DFT-r2SCAN run on La2Pd6B (R-3m, no. 166) finished: density of states within about 0.4 eV of the Fermi level = 0.300 states/eV per atom
DFT-r2SCAN run on SrCu4Sn2(101) surface (I4/mcm, no. 140), 11.2 Å slab finished: density of states within about 0.2 eV of the Fermi level = 0.369 states/eV per atom
mBEEF run on In3Al2GaN5As (Cm, no. 8) finished: density of states within about 0.4 eV of the Fermi level = 0.075 states/eV per atom
PBEsol+DMFT run on Ir2NiO6 (P42/mnm), (001) surface, 9.2 Å film finished: largest lasting moment of a d shell in the paramagnet = 1.098 μB, largest instantaneous moment of a d shell = 1.587 μB, mass enhancement of the quasiparticles = 1.967
DFT-HSE06 run on ilmenite NiTiO3 (R-3), Pd substituting for Ni, 1 in 8 (remark: not the ground state; doubtful: the run may have ended in a false, metastable or unconverged electronic or spin state) finished: theoretical widest gap near the Fermi level = 2.829 eV, theoretical gap between filled and empty levels = 2.829 eV, net spin moment of the cell = 12 μB
DFT-PBEsol run on ScPdNi2 (P4/mmm, no. 123), neutral Pd monovacancy (V_Pd), 32-atom host supercell finished: mean outward shift of the defect site's first shell of neighbours = -0.044 Å, largest shift of a host atom = 0.120 Å
DFT (LDA) run on AgIn4 (I4/m), (100) surface, 10.3 Å film (remark: doubtful: it includes the strain energy of another functional's geometry) finished: surface energy = 0.68 J/m2
r2SCAN+rVV10 run on YNi4Ga6 (P-6m2, no. 187), neutral Ni monovacancy (V_Ni) (8-fold site), 33-atom cell, chemical potentials of the pure elements finished: defect formation energy = 1.27 eV
DFT-PBEsol run on YPdZnGe2 (I-4m2), Si substituting for Ge, 1 in 10 finished: density of states within about 0.4 eV of the Fermi level = 0.221 states/eV per atom
DFT-PBEsol run on Cd3HgTe4 (Amm2, no. 38) finished: volume = 36.2 Å³/atom
DFT-r2SCAN run on LaNiO3 (Imma), neutral O vacancy (5-fold site), 40-atom cell finished: density of states within about 0.4 eV of the Fermi level = 0.103 states/eV per atom, spin polarisation near the Fermi level = 7.97 %, net spin moment of the cell = 7.957 μB, largest spin moment on one atom = 1.335 μB
DFT-PBEsol run on Ba4Mo2S5O3 (C2/m, no. 12) (remark: doubtful: the cell and its end members may not have kept one structure) finished: energy of mixing from Ba2MoO4 and Ba2MoS4 in the I4/mmm structure = 14.18 meV/atom
PET-OMAD-S (machine-learned potential) run on Cd2Hg2SSe3 (Pm, no. 6), neutral Hg monovacancy (V_Hg) (next to 4 Se), 32-atom cell, chemical potentials of the pure elements finished: defect formation energy = 2.16 eV
DFT-HSE06 run on SnPS3, two-dimensional crystal finished: theoretical widest gap near the Fermi level = 2.302 eV, theoretical gap between filled and empty levels = 2.302 eV
DFT-r2SCAN run on BaIr2Sn2 (I4/mmm, no. 139) finished: energy of formation = -0.48 eV/atom
DFT-r2SCAN run on Sc4AsTe3 (Cmmm) finished: density of states within about 0.4 eV of the Fermi level = 0.579 states/eV per atom
GAM run on K2CaBr4(100) surface (C2/m, no. 12), 6.1 Å slab (remark: doubtful: it includes the strain energy of another functional's geometry) finished: surface energy = 0.18 J/m2
DFT-r2SCAN run on Cu3Au-type TiPt3, Ru replacing Ti (Ru_Ti), 1 out of 8 finished: lattice constant a = 3.923 Å, mean distance from the doped site to its 12 nearest neighbours = 2.800 Å, change in volume per atom = 0.188 %
DFT-HSE06 run on ZrPd3(100) surface (I4/mmm, no. 139), 4.0 Å slab (remark: doubtful: it includes the strain energy of another functional's geometry) finished: surface energy = 1.88 J/m2
vdW-DF3-opt2 run on Pt3TeSe5, two-dimensional crystal finished: theoretical widest gap near the Fermi level = 1.171 eV, theoretical gap between filled and empty levels = 1.171 eV
SevenNet-0+D3(BJ) (machine-learned potential) run on Rb2MgMnF6 (P4/mmm) (remark: not the ground state) finished: elastic constant C44 = 31.93 GPa, Poisson's ratio (Hill average) = 0.268, longitudinal speed of sound in a polycrystal = 5.100 km/s, transverse speed of sound in a polycrystal = 2.869 km/s, elastic Debye temperature = 387.6 K
DFT-HSE06 run on TiWCu(100) surface (P4/nmm, no. 129), 7.8 Å slab finished: work function = 3.82 eV
vdW-DF-C09 run on Ir2ZnGa (P4/mmm), (110) surface, 10.6 Å film finished: work function = 5.06 eV
DFT-r2SCAN run on rock-salt SnSe (Fm-3m), B substituting for Sn, 1 in 16 (remark: doubtful) finished: change in volume per atom = 3.381 %